When gaseous Zr(CH2SiMe3)Cl3⁻ (doublet, anion of: trichloro(trimethylsilylmethyl)zirconium) is calculated with ωB97X-D3(BJ), the zero point energy (ZPE) is 3.804 eV. We ran ωB97X-D3(BJ) on gaseous NSi2H6⁺ (singlet, rearranged, cation of: disilylaminyl radical) and found that its zero point energy (ZPE) is 1.617 eV. We ran ωB97X-D3(BJ) on gaseous C6F12O (name: perfluoro(2-methyl-3-pentanone)) and found that its zero point energy (ZPE) is 2.100 eV. We ran ωB97X-D3(BJ) on gaseous MnF2 (name: manganese difluoride) and found that its zero point energy (ZPE) is 0.096 eV. When gaseous Ti(NMe2)(OH)⁺ (doublet, cation of: (dimethylamido)(hydroxo)titanium) is calculated with ωB97X-D3(BJ), the zero point energy (ZPE) is 2.590 eV. We ran ωB97X-D3(BJ) on gaseous C4H2⁺ (doublet, cation of: butadiyne) and found that its zero point energy (ZPE) is 1.017 eV, its lowest harmonic vibrational frequency is 209 cm^-1 and its highest ν_harm is 3384 cm^-1. When gaseous MnOCl (name: chlorooxomanganese) is calculated with ωB97X-D3(BJ), the zero point energy (ZPE) is 0.074 eV. When gaseous MoHCl⁺ (sextet, rearranged, cation of: chlorohydridomolybdenum) is calculated with ωB97X-D3(BJ), the zero point energy (ZPE) is 0.225 eV. We ran ωB97X-D3(BJ) on gaseous Sn(NH2)2⁻ (doublet, anion of: diamidotin) and found that its zero point energy (ZPE) is 1.317 eV, its lowest harmonic vibrational frequency is 114 cm^-1 and its highest ν_harm is 3598 cm^-1. When gaseous FNO2⁻ (doublet, much stretched, anion of: nitryl fluoride) is calculated with ωB97X-D3(BJ), the zero point energy (ZPE) is 0.291 eV. When gaseous Rh(MeCp)(CO)2 (name: dicarbonyl(methylcyclopentadienyl)rhodium) is calculated with ωB97X-D3(BJ), the zero point energy (ZPE) is 3.530 eV. We ran ωB97X-D3(BJ) on gaseous TeO(OH)2⁺ (doublet, cation of: dihydroxooxotellurium) and found that its zero point energy (ZPE) is 0.787 eV, its lowest harmonic vibrational frequency is 156 cm^-1 and its highest ν_harm is 3775 cm^-1. When gaseous mmp (name: 1-methoxy-2-methyl-2-propoxyl radical) is calculated with ωB97X-D3(BJ), the zero point energy (ZPE) is 4.260 eV. We ran ωB97X-D3(BJ) on gaseous RuCpCl(CO)2 (name: dicarbonylchloro(cyclopentadienyl)ruthenium) and found that its zero point energy (ZPE) is 2.846 eV. We ran ωB97X-D3(BJ) on gaseous SiH2(OEt) (name: ethoxodihydridosilicon) and found that its zero point energy (ZPE) is 2.359 eV. When gaseous Si(OH)(OMe)2 (name: hydroxodimethoxosilicon) is calculated with ωB97X-D3(BJ), the zero point energy (ZPE) is 2.708 eV.